With vdW-DF3-opt2, we obtain for TaTcO4Cl4 [Amm2, #38] an average volume per atom of 21 Å3/atom.